{"compound": "Ge3≡Ge• dangling bond near the HfO2/Ge(001) interface", "system": "0.7 Å into the Ge from interface 2, the lower (001) face of Ge against HfO2, total charge 0, reaction: among the atoms of Ge• + HCl, a step that breaks Ge-Ge, Hf-O and O-H and forms Ge-H and Hf-Cl", "method": "r2SCAN+rVV10", "remark": "one path at one site in one model; the end is hardly a minimum; the products have a lower arrangement; not checked against measurements", "EFS relative to neutral DB + HCl(g) [eV]": 0.14}